Na2PdSe2 (space group Cmc21)
functional: DFT-PBEsol
θD^el: 202.5 K

RaPtCl6 (space group R-3m)
functional: DFT-r2SCAN
calculated density: 4.920 g/cm^3
average nearest-neighbor distance: 2.456 Å
cell parameter a: 9.498 Å
unit-cell edge length c: 8.215 Å
⟨d⟩ from the Pt site to its 6 NNs: 2.333 Å

Ru4CoAu4 (space group I4/mmm), -2.4% biaxial strain parallel to (100)
functional: DFT-HSE06
DOS near EF (about ±0.2 eV): 0.488 states/eV per atom
DOS spin polarization near EF: 5.13 %
maximum local spin moment: 2.522 μB

ZrNb2VN4 (space group P2/m), without spin polarization
functional: TM
remark: doubtful: it includes the strain energy of another functional's geometry
total energy referenced to the ferromagnetically initialised calculation: 134.1 meV per V atom

IrTe6Br3 (space group R-3c)
functional: rev-vdW-DF2
me*: 0.30 mₑ

Ag3AuO6 (space group P1)
functional: DFT-PBEsol
atomic volume: 12.6 Å^3/atom

Si3C2Sn (space group P3m1), -0.75% biaxial strain parallel to (0001)
functional: BEEF-vdW
calculated bandgap energy: 0.00 eV

Zr3TiC2Ga2 (space group P3m1)
functional: PET-MAD-S 1.6 (machine-learned potential)
Voigt–Reuss–Hill shear modulus: 97.25 GPa
modulus of elasticity (Hill average): 233.4 GPa
elastic stiffness constant C11: 269.8 GPa
elastic stiffness constant C12: 66.52 GPa
elastic stiffness constant C13: 63.90 GPa
elastic stiffness constant C33: 241.1 GPa

cubic PbTiO3 (space group Pm-3m)
functional: DFT (LDA)
median of the optical transition energies: 4.978 eV

Pt5O8 (space group F-43m), fixed Ni5O8 cell
functional: DFT-HSE06
calculated bandgap energy: 0.18 eV

MnCoFe2Ni2 (space group P2/m), fixed MnCoPt2Ni2 cell
functional: DFT-r2SCAN
DOS near EF (about ±0.2 eV): 0.692 states/eV per atom
DOS spin polarization near EF: -61.02 %
maximum local spin moment: 3.743 μB

SrLi6F8 (space group R-3)
functional: DFT (LDA)
calculated bandgap energy: 7.29 eV